DFT results

Task: estimate the transition-state theory on rev-vdW-DF2//r2SCAN+rVV10 result for the reaction ethanedithiol → C2H5S2* + H* (by S-H scission, opening one of the surface's Si-O bonds; ethanedithiol = 1,2-ethanedithiol) on methylated a-SiO₂ slab modeling SiOCH, bearing 2.8 Si-CH₃ groups and 1.4 OH groups per nm² (at a gas pressure of 10 Pa, in a 1.45 nm² simulation cell) (remark: this method missed its lab check on sticking probabilities; one patch of a glass that a learned potential made; the product can fall back, so it assumes a further step that takes 1 s; the slab may have a lower form).
Answer: log10 of the net turnover frequency in s⁻¹ at 150 °C, neglecting competing reactions -12.7, log10 of the net turnover frequency in s⁻¹ at 250 °C, neglecting competing reactions -12.9, log10 of the net turnover frequency in s⁻¹ at 350 °C, neglecting competing reactions -13.0 and log10 of the net turnover frequency in s⁻¹ at 450 °C, neglecting competing reactions -13.0